Simulation summary

## X2 phase YSO, chlorine-on-oxygen substitution (ClO), site 8f at 0.09 0.5 0.14, in the growth that favours it most
r²SCAN with HSE06 band edges results
formation energy at the VBM for charge state +1: -1.52 eV
formation energy at the VBM for charge state 0: 3.46 eV
formation energy at the VBM for charge state -1: 7.78 eV

## TlMgY in No. 189, (112̄1)-oriented surface, MgTl termination above Y and, on the other side, 2 Tl termination above 2 Y
DFT (r2SCAN) results
average surface energy: 1.05 J m⁻²
mean tensile surface stress τ (in-plane average): 0.7 N/m

## Sn₂Ni₄Ca in No. 140, (110)-oriented surface, a half layer of Ca termination above Sn
DFT (r2SCAN) results
isotropic surface stress f (tensile positive): 0.7 N/m

## Al₄CdAs₄Se in No. 160, (112̄0)-oriented surface, Al4CdAs4Se termination above Al4CdAs4Se, from the bulk band edges
hybrid DFT (HSE06) results
electron affinity (EA): 3.55 eV

## Al₂Cu₄Ca₃ in No. 12, (201̄)-oriented surface, a half layer of Ca termination above Ca and Cu
DFT (r2SCAN) results
specific surface energy: 0.83 J m⁻²

## alpha-gallium(III) nitride, cadmium-on-gallium substitution next to a missing gallium atom (CdGa–VGa)
hybrid DFT (HSE06) results
remark: Cd_Ga–v_Ga can rearrange into a lower defect
net magnetic moment of the defect with charge -2: 2 μ_B
net magnetic moment of the defect with charge -3: 1 μ_B

## 2H-WSe2 in P63/mmc, Cl on Se's site next to a vacancy of W
DFT (r2SCAN) results
E(−1/0) - E_VBM: 0.35 eV
E(−2/−1) - E_VBM: 0.83 eV

## SrP₇ in No. 14, (001)-oriented surface, P termination above P, P, P, P and P
DFT (r2SCAN) results
isotropic surface stress f (tensile positive): 0.2 N/m

## BaSiN₂ in No. 64
r²SCAN with HSE06 band edges results
p-type Fermi-level pinning energy relative to the valence band maximum: 0.09 eV
depth of the n-type pinning level below EC: 0.67 eV

## Sr₂V₀.₅Mn₀.₅O₄ in No. 139, random-alloy phase
hybrid DFT (HSE06) results
calculated electronic band gap: 1.75 eV

## In₂Zn₂S₅ in No. 160, missing sulfur atom (VS), site 3a at 0 0 0.95
DD-RSH-CAM results
remark: further charges may be stable; The perfect crystal gains by a distortion that a defect or a carrier set off in another calculation, so it is probably unstable at 0 K, and these numbers are for the undistorted form
E(0/+2) - E_VBM: 0.69 eV
E_CBM - E(0/+2): 0.53 eV

## Te in R-3, interstitial H, in the growth that favours it most
r²SCAN+rVV10 with HSE06 band edges results
formation energy at the VBM for charge state +1: 1.00 eV
formation energy at the VBM for charge state -1: 2.01 eV